| Formula | Symmetry | System | Functional | Remark | Result |
|---|---|---|---|---|---|
| BaTb2Se4 | Pnma | - | the study of doping limits (r2SCAN, against HSE06's band edges) | - | p-type pinning level E_pin − E_VBM -0.49 eV; n-type doping limit (E_CBM − E_F) -0.84 eV; larger of the n-type and p-type doping limits -0.49 eV |
| MgSiAs2 | Pmc21 | - | r2SCAN | - | volumetric mass density 3.58 g cm⁻³; E_coh 3.40 eV/atom |
| Pd5Ge2 | C2/c | (3 1 0) slab | r2SCAN | - | WF 4.88 eV |
| Pd6Ga2B | Fm-3m | (3 1 1) slab | PBEsol | - | WF 4.72 eV |
| LuBi3O6 | I-42m | - | r2SCAN | - | cell volume per atom 16.6 Å^3/atom |
| LiBiO2(OH)2 | P21/c | (101) surface | r2SCAN+D4 | - | specific surface energy 0.64 J/m^2 |
| YWC2 | Pnma | (1 0 2) slab | r2SCAN | - | specific surface energy 1.92 J/m^2 |
| Cs4BeAl3Ti3O12(AsO4) | P1 | - | r2SCAN | - | bulk modulus 43 GPa |
| KCu6O8 | C2/m | (0 2 1) slab | r2SCAN+U+rVV10 | - | specific surface energy 0.57 J/m^2 |
| Ta4Ni4In3Ga | P-43m | (110) surface, no spin | PBEsol | - | specific surface energy 2.34 J/m^2 |
| LuAl3Te6 | P-31c | (10-10) slab | r2SCAN+rVV10 | may be polar | specific surface energy 0.38 J/m^2 |
| La8RhTi7Nb7MoO48 | P1 | - | r2SCANh | - | heat of formation -3.27 eV/atom |